First-principles data

## β-Si3N4(0001) (NH2: 6.0/nm², NH: 6.0/nm²), reaction Si-N-H* + Ti(NMe2)4 → Si-N-Ti(NMe2)3* + HNMe2 (next cycle's ligand exchange; following N-H* + SiCl4 → N-SiCl3* + HCl and then N-SiCl3* + NH3 → N-SiCl2(NH2)* + HCl and then N-SiCl2(NH2)* + NH3 → N-SiCl(NH2)2* + HCl and then N-SiCl(NH2)2* + NH3 → N-Si(NH2)3* + HCl; the grafted Si is bonded to one NH of the surface), periodic cell with a 1.50 nm² cross section
RPBE//r2SCAN+rVV10 results
remark: not checked against measurements; includes a rearrangement after desorption
desorption energy of the gaseous product: -0.96 eV

## SiO2(101) (α-cristobalite, 4.9 single silanols/nm²), reaction O-AlMeCl* + H → O-AlMe* + HCl (ligand's removal by a hydrogen atom; following O-H* + AlMe2Cl → O-AlMeCl* + CH4; the grafted Al is bonded to one O and one OH of the surface), periodic cell with a 1.63 nm² cross section
transition-state theory on RPBE//r2SCAN+rVV10 results
remark: not checked against measurements
log10 of the rate of crossing the barrier in s⁻¹ (from the gas at 1 Torr, per free site, 100 °C): -7.3
log10 of the rate of crossing the barrier in s⁻¹ (from the gas at 1 Torr, per free site, 200 °C): -4.6
log10 of the rate of crossing the barrier in s⁻¹ (from the gas at 1 Torr, per free site, 300 °C): -2.9
log10 of the rate of crossing the barrier in s⁻¹ (from the gas at 1 Torr, per free site, 400 °C): -1.6

## α-Al2O3 in R-3c, F atom occupying an O lattice site neighboring a Ca atom occupying an Al lattice site (F_O–Ca_Al), charge +1, spin 1/2, about C1 symmetry, nucleus: O with 4 Al at 1.87 to 2.17 Å and 1 O at 2.12 Å, with the most spin
r2SCAN on HSE06 geometries results
remark: in a test radical the isotropic part was over 25% off the all-electron value
isotropic ¹⁷O hyperfine coupling a: -77.9 MHz
axial ¹⁷O hyperfine coupling b (A∥ = a + 2b): -72.7 MHz

## anatase TiO2, Y atom occupying a Ti lattice site neighboring an Al atom occupying a Ti lattice site (Y_Ti–Al_Ti), charge -1, spin 1/2, about Cs symmetry, nucleus: O with 3 Ti at 1.92 to 2.00 Å, 2.69 Å from the atom with the most spin, mean of 2 alike
hybrid DFT (HSE06) results
remark: this charge is never the stable one
principal ¹⁷O hyperfine value (smallest in size): -3.04 MHz
principal ¹⁷O hyperfine value (middle in size): -3.15 MHz
principal ¹⁷O hyperfine value (largest in size): -20.5 MHz
core-polarization part of the isotropic ¹⁷O hyperfine coupling: 4.71 MHz

## 3R-MoS2 in R3m, Br on S's site, on the 3a site with 3 Mo neighbours at a mean 2.40 Å
G₀W₀@r2SCAN + r2SCAN+rVV10 relaxation energies results
remark: not converged with the cell's size; not checked against measurements
transition level above valence band (+1/0): 0.89 eV

## clean Ir(111), band of the bend of CH bonded to two C and Ru (mixed with the C-C stretch of CH bonded to two C and Ru; twist of CH2 bonded to two C; the 2nd highest in wavenumber of 5 such; 4 modes per cell) at the reacting site after the step Ru(EtCp)2 → C14H17Ru* + H* (Ru(EtCp)2 dissociates at a C-H bond of an ethyl's CH3), lateral cell size 1.0 nm²
r2SCAN+rVV10 results
remark: not checked against measurements; the product may have lower forms
infrared intensity (per cell, field normal to the surface): 1.4 km/mol

## GaN(10-10), with one NH2 on each top Ga and one H on each top N, reaction N-H* + Ga(NMe2)3 → N-Ga(NMe2)2* + HNMe2 (first ligand exchange), 0.99 nm² cell
r2SCAN+rVV10 results
remark: this method missed its lab check on barriers
activation barrier (from the adsorbed state): 0.77 eV
transition-state energy (relative to the separated reactants): -0.60 eV
reverse barrier (from the adsorbed products): 0.24 eV

## m-ZrO2, Au atom occupying a Zr lattice site (Au_Zr), charge 0, spin 1/2, about C1 symmetry, nucleus: Zr with 7 O at 2.05 to 2.29 Å, 2.12 Å from the atom with the most spin
PBEsol on HSE06 geometries results
remark: this charge is never the stable one
quadrupole coupling eQVzz/h of ⁹¹Zr: -17.1 MHz
net spin on the atom (in its Voronoi cell): -0.007 electrons

## N_O near the a-SiO2/a-InGaZnO4 interface, 1.3 Å deep in a-SiO2, measured from interface 1
TASK results
remark: one site in one model; the same calculation in HSE06 missed its lab check
transition level above valence band of amorphous InGaZnO4 (0/-1): 1.03 eV

## amorphous multicomponent oxide with In, Ga and Zn cations in a mole ratio of 2:1:3, O atom (bonded to 1 In and 2 Ga; 3.11 Å from the defect) at an O vacancy (charge +2; the missing O was bonded to 2 Ga and 1 Zn; nearest metals Ga at 1.4 Å, Zn at 2.2 Å, Ga at 2.5 Å, Zn at 2.7 Å and Zn at 2.8 Å)
LAK on r2SCAN geometries results
remark: such values missed their lab check; a learned potential made the glass; includes a lasting rearrangement of the glass
quadrupole coupling C_Q of ¹⁷O: 4.24 MHz

## Ti in place of W at the WSi2(110) (tetragonal) / TaN(0001) (WC-type, Ta-terminated) coincidence interface, 0.71 nm² of interface per solute atom, surface cell ratio 4:9, relative rotation 0.2°, residual TaN strain 3.1% / 2.3%
DFT (r2SCAN) results
remark: not checked against measurements; an idealized interface, with no sites tried inside the TaN; the host has moments that may be an artifact; the conductor would break within itself first
free-surface segregation energy from a substitutional site in bulk WSi2 (negative if bound) (solute on the TaN fracture surface): 0.90 eV

## amorphous multicomponent oxide with In, Ga and Zn cations in a mole ratio of 1:2:1, Zn atom (bonded to 4 O; 3.54 Å from the defect) at interstitial H (charge -1; as a hydroxyl; nearest metals In at 2.6 Å, In at 2.6 Å, Ga at 2.7 Å, Ga at 2.8 Å and Ga at 3.0 Å)
DFT (r2SCAN) results
remark: not checked against measurements; a learned potential made the glass; metals trap two of the electrons, and in HSE06 such forms are almost never as stable as charge +1; includes a lasting rearrangement of the glass; without the cell's charged background, about 0.2 eV higher per unit of positive charge; with the core hole its sign may differ
initial-state Zn 1s binding-energy shift (relative to its element's mean in the defect-free film): 0.00 eV
initial-state Zn 1s binding-energy shift (relative to the same atom without the defect): 0.20 eV

## amorphous multicomponent oxide with In, Ga and Zn cations in a mole ratio of 3:1:1, O atom (of those within 4 Å) whose 1s level changes most at interstitial H (charge -1)
LAK ΔSCF on r2SCAN geometries results
remark: not checked against measurements; a learned potential made the glass; some sites aren't minima in HSE06; some sites include a lasting rearrangement of the glass; most sites probably have a lower form
scatter (1σ) of the core-level O 1s binding-energy shift (over 32 sites): 0.40 eV

## B atom dissolved interstitially in amorphous Ti38B25N37, atom relaxed after insertion at the largest voids, unweighted mean over sites
DFT (r2SCAN) results
remark: a learned potential made the glass
Bader charge of B (at the easiest hop's saddle): 0.65 e
Bader volume of B (at the easiest hop's saddle): 6.9 Å³
magnetic moment of B (at the easiest hop's saddle): 0 μB
distance from B to its nearest atom (at the easiest hop's saddle): 1.43 Å

## amorphous HfO2 with 6.7 × 10¹⁴ OH groups/cm², reaction O-H* + AlMe2Cl → O-AlMeCl* + CH4 (first ligand exchange), periodic cell with a 1.19 nm² cross section
r2SCAN+rVV10 results
remark: one patch of a glass that a learned potential made; other bonds change too
zero-point correction to the activation barrier (from the adsorbed state): -0.10 eV
zero-point correction to the transition-state energy (relative to the separated reactants): -0.02 eV
zero-point correction to the reaction energy (from the separated reactants to the separated products): 0.07 eV

## amorphous multicomponent oxide with In, Ga and Zn cations in a mole ratio of 1:3:6, Zn atom (bonded to 4 O; 2.89 Å from the defect) at an O vacancy (charge +2; the missing O was bonded to 1 In, 1 Ga and 2 Zn; nearest metals Ga at 2.2 Å, Zn at 2.2 Å, Zn at 2.3 Å, In at 2.5 Å and Zn at 2.9 Å)
DFT (r2SCAN) results
remark: not checked against measurements; a learned potential made the glass; without the cell's charged background, about 0.2 eV higher per unit of positive charge; with the core hole its sign may differ
initial-state Zn 1s binding-energy shift (relative to its element's mean in the defect-free film): -0.17 eV
initial-state Zn 1s binding-energy shift (relative to the same atom without the defect): 0.34 eV

## melt-quenched amorphous InGaZnO4 (quench rate 3 K/ps), O atom (neighbours Ga at 1.81 Å (which has 4 O), Zn at 1.94 Å (5 O), Zn at 1.99 Å (3 O); 2.85 Å from the defect) at an O vacancy (charge 0; the missing O was bonded to 1 In, 1 Ga and 1 Zn; nearest metals In at 1.7 Å, Zn at 2.0 Å, Ga at 2.1 Å, Zn at 2.8 Å and Ga at 3.1 Å)
r2SCAN with a full core hole results
remark: such values missed their lab check; a learned potential made the glass; it may ionize in a larger cell
shift of the onset of the O K-edge absorption (relative to the same atom without the defect): -0.31 eV
shift of the centroid of the O K-edge absorption (relative to the same atom without the defect): 0.22 eV

## amorphous oxide of Ga and Zn in the atomic ratio 1:1, O atom (bonded to 2 Ga and 2 Zn; 3.12 Å from the defect) at interstitial H (charge -1; as H on metal; nearest metals Zn at 1.6 Å, Zn at 2.2 Å, Zn at 2.4 Å, Zn at 2.8 Å and Ga at 2.8 Å)
DFT (r2SCAN) results
remark: such values missed their lab check; a learned potential made the glass; usually not the lowest form at this charge; includes a lasting rearrangement of the glass
quadrupole coupling C_Q of ¹⁷O: -3.45 MHz
field-gradient asymmetry η: 0.88

## gaseous SnHEt3, name: triethylhydridotin
G0W0@ωB97X-D3(BJ)//ωB97X-D3(BJ) results
binding energy of occupied level 1 (counted from the highest, with levels of like energy grouped): 9.5 eV

## a-In2O3, In atom (bonded to 5 O; 3.66 Å from the defect) at interstitial H (charge +1; as a hydroxyl; nearest metals In at 2.6 Å, In at 2.6 Å, In at 2.6 Å, In at 2.7 Å and In at 2.8 Å)
DFT (r2SCAN) results
remark: such values missed their lab check, which had only other elements; a learned potential made the glass
quadrupole coupling C_Q of ¹¹⁵In: -219 MHz
field-gradient asymmetry η: 0.07

## wurtzite AlN in P63mc, Ga on Al's site next to Si on Al's site, in its lowest form at each charge
hybrid DFT (HSE06) results
remark: its two charges lie on unlike sites or axes; not checked against measurements
transition level above the valence band top at a hydrostatic volume change of -1.5% (+1/-1): 5.466 eV
transition level above the valence band top at a hydrostatic volume change of +1.5% (+1/-1): 5.316 eV
transition level above the valence band top at -2% biaxial strain in the (001) plane (+1/-1): 5.620 eV
transition level above the valence band top at +2% biaxial strain in the (001) plane (+1/-1): 5.115 eV
transition level above the valence band top at -1% strain under uniaxial stress along [100] in the most favourable orientation (+1/-1): 5.436 eV
transition level above the valence band top at +1% strain under uniaxial stress along [100] in the most favourable orientation (+1/-1): 5.341 eV

## amorphous HfO2 on an amorphous InGaZnO4 substrate, O atom (bonded to 3 Hf at 2.06 to 2.12 Å; 3.3 Å from the defect's centre; 1.8 Å into the amorphous HfO2 from the interface) at interstitial O (charge -2; 1.1 Å into the amorphous InGaZnO4 from the interface) in a stack
HSE06 ΔSCF results
remark: atoms' shifts narrowly missed their lab check; one small model of the interface; includes a wider rearrangement of the stack; atoms move off their sites
core-level O 1s binding-energy shift (relative to the same atom without the defect): -0.45 eV

## amorphous multicomponent oxide with In, Ga and Zn cations in a mole ratio of 2:3:1, Zn atom (bonded to 4 O; 3.79 Å from the defect) at an O vacancy (charge 0; the missing O was bonded to 2 In and 2 Ga; nearest metals Ga at 1.7 Å, In at 1.9 Å, Ga at 2.6 Å, In at 2.7 Å and Ga at 3.6 Å)
HSE06 on r2SCAN geometries results
remark: such values missed their lab check; a learned potential made the glass
quadrupole coupling C_Q of ⁶⁷Zn: 21.6 MHz

## mixed H/Cl-terminated Ge(111), made from the one-H-per-top-Ge-atom surface by replacing 4.8 H per nm² with Cl, removal of one surface atom as GeCl(g), lateral cell area of 1.25 nm²
r2SCAN+rVV10 results
remark: not checked against measurements; an upper bound
removal energy (at the easiest site found, with any ligands taken from the surface): 4.88 eV

## polar Pca2_1 Hf0.5Zr0.5O2(001) slab between the Ti faces of two TiN(111) electrodes shorted together, 8 cation planes thick, ordered alloy, rock-salt TiN strained to fit the film, abrupt single-domain model, polarization counted from cubic fluorite, with La in place of all the outermost cations and 1/2 O removed for each outermost cation at its top interface, polarized away from the top interface
RPBE on r2SCAN+rVV10 geometries results
remark: not checked against measurements; the film became distorted at an interface; the reference film became distorted at an interface
shift of the top interface's electron barrier from the stoichiometric interface's: 0.83 eV

## pristine Si(100) in the p(2×2) asymmetric-dimer structure, band of the bend of CH bonded to two C and Hf (the 2nd highest in wavenumber of 6 such; one mode per cell) at the reacting site after the step HfCp(NMe2)3 → Hf(C5H5)(NMe2)2* + NMe2*, lateral cell size 1.2 nm²
DFT-PBEsol results
remark: not checked against measurements; the product may have lower forms; rough, from few k-points
infrared intensity (per cell, summed over both in-plane directions): 1.8 km/mol

## Sn segregated to the coincidence interface between Ru(0001) and N-terminated TaN(0001) in the WC structure, minimum-energy site, areal solute density 1/1.01 nm⁻², commensurate 16:13 surface cells, θ = 13.9°, ε(TaN) = 2.2%, 2.2%
DFT (r2SCAN) results
remark: an idealized interface, with no sites tried inside the TaN
shortest Sn-N distance from the solute: 2.25 Å
shortest Sn-Ru distance from the solute: 2.67 Å
shortest Sn-Ta distance from the solute: 3.08 Å
Bader charge of the Sn solute: 1.01 e
Voronoi volume of the Sn solute: 13.7 Å³

## slab model of the orthorhombic Pca21 HfO2 (111) surface (free-standing, 6 cation layers), polar axis c, 1 × (OH⁻ on +P face, H⁺ on −P face) per 45 Å² cell, 2 Y on Hf sites and 1 O vacancy per cell, dopants in the outermost cation plane on the positive side
r2SCAN+rVV10 results
remark: this method missed its lab check; includes a lasting rearrangement of the host
segregation energy from the film's middle (negative if favorable): -1.314 eV per Y

## oxygen vacancy near the interface between nitrided SiO2 and the polar faces of 4H-SiC, 0.4 Å into the amorphous SiO2 from interface 1, the Si face, (0001), of 4H-SiC against nitrided SiO2, total charge 0, reaction: Si-Si + NH3 → Si-NH2 + H-Si
DFT (r2SCAN) results
remark: one path at one site in one model; an end point may not be fully relaxed; may include a change elsewhere in the stack; not checked against measurements
reverse barrier: 1.36 eV

## Zn adatom at a close-packed W(110) step
RPBE results
remark: the same calculation in r2SCAN+rVV10 missed its lab check on barriers
hopping barrier on the upper terrace: 0.222 eV
hopping barrier along the step's foot: 0.283 eV
barrier for descending the step by a hop, from its upper edge: 0.295 eV
Ehrlich-Schwoebel barrier by a hop (descent saddle less terrace saddle): 0.094 eV

## 4H-SiC, H at an interstitial site neighboring a P atom occupying a C lattice site (H_i–P_C), at the h site of C, total magnetic moment 0 μ_B for q = +2 and 1 μ_B for q = +1, metastable configuration for q = +2
hybrid DFT (HSE06) results
remark: one charge is never the lowest (negative U); the pair isn't bound at some charges
transition level above valence band (+2/+1): 1.61 eV
transition level below conduction band (+2/+1): 1.53 eV

## zircon (ZrSiO4), H at an interstitial site neighboring H at an interstitial site (H_i–H_i), charge -1, spin 1/2, about C1 symmetry, nucleus: Zr with 8 O at 2.15 to 2.30 Å and 2 H at 2.29 to 2.46 Å, 3.63 Å from the atom with the most spin
r2SCAN on HSE06 geometries results
remark: not checked against measurements; this charge is never the stable one
quadrupole coupling eQVzz/h of ⁹¹Zr: 25.9 MHz